Compound  System  Theory  Remark  ΔE_des of the etch product [eV]
SnF₄ (001)  reaction Sn(HCOO)* + 3 F* → Sn vacancy + SnF3(HCOO)(g) at a top Sn atom (originally bonded to 6 F), 1.65 nm² surface cell  r2SCAN+rVV10  not checked against measurements  4.32
GaF₃(011̄2) surface at its five-coordinated site  reaction Ga(NMe2)2* + F* → Ga vacancy + GaF(NMe2)2(g) at a top Ga atom (originally bonded to 5 F), 2.01 nm² surface cell  ωB97M-V//r2SCAN+rVV10  not checked against measurements; a state may be metastable  4.56
(1̄11) face of β-ZrF₄  reaction Zr(CH3)2* + 2 F* → Zr vacancy + ZrF2(CH3)2(g) at a top Zr atom (originally bonded to 6 F), 1.80 nm² surface cell  rev-vdW-DF2//r2SCAN+rVV10  not checked against measurements  1.50
(111) face of β-PbF₂  reaction Pb(CH3)* + F* → Pb vacancy + PbF(CH3)(g) at a top Pb atom (originally bonded to 7 F), 1.35 nm² surface cell  HSE06-D3(BJ)//r2SCAN+rVV10  not checked against measurements; the vacancy's form may be peculiar to r2SCAN+rVV10  2.04
F-terminated wurtzite ZnO(101̄0) with 11.9 F/nm²  reaction Zn(CH3CN)2* + 2 F* → Zn vacancy + ZnF2(CH3CN)2(g) at a top Zn atom (originally bonded to 4 F and 1 O), 1.34 nm² surface cell  RPBE//r2SCAN+rVV10  not checked against measurements; the surface is metastable, as it has a lower form  0.76
ScF₃(100) surface at its five-coordinated site  reaction Sc(HCOO)* + 2 F* → Sc vacancy + ScF2(HCOO)(g) at a top Sc atom (originally bonded to 5 F), 1.62 nm² surface cell  r2SCAN+rVV10  not checked against measurements; the vacancy's form may be peculiar to r2SCAN+rVV10  5.78
HfF₄(100) with a single extra HfF₄ formula unit  reaction Hf(NH3)2* + 4 F* → HfF4(NH3)2(g) at the added Hf atom (originally bonded to 6 F), 1.52 nm² surface cell  RPBE//r2SCAN+rVV10  not checked against measurements  0.26
fluorine-passivated α-Al₂O₃(0001) with 15.3 fluorine atoms per nm²  reaction Al(NMe2)* + 2 F* → Al vacancy + AlF2(NMe2)(g) at a top Al atom (originally bonded to 3 O and 3 F), 1.37 nm² surface cell  RPBE//r2SCAN+rVV10  not checked against measurements  0.59
pristine bixbyite In₂O₃(111) surface  reaction InCl3(NMe3)2* + 3 H* (on O) → In vacancy holding 3 H + InCl3(NMe3)2(g) at a top In atom (originally bonded to 5 O), 1.78 nm² surface cell  ωB97M-V//r2SCAN+rVV10  not checked against measurements; a state may be metastable  1.71
Mo(110) with an adatom  reaction Mo(acac)* → Mo(acac)(g) at the added Mo atom (originally bonded to 4 Mo), 1.75 nm² cell  rev-vdW-DF2//r2SCAN+rVV10  not checked against measurements; a state may be metastable; another spin state is close in energy  6.70
NiCl₂ (101̄4)  reaction Ni(OCH3)* + Cl* → Ni vacancy + NiCl(OCH3)(g) at a top Ni atom (originally bonded to 5 Cl), 1.44 nm² surface cell  rev-vdW-DF2//r2SCAN+rVV10  not checked against measurements  2.80
alpha-AlF₃(112̄0)  reaction AlCl* + 2 F* → Al vacancy + AlF2Cl(g) at a top Al atom (originally bonded to 5 F), 1.39 nm² surface cell  r2SCAN+rVV10  not checked against measurements  4.22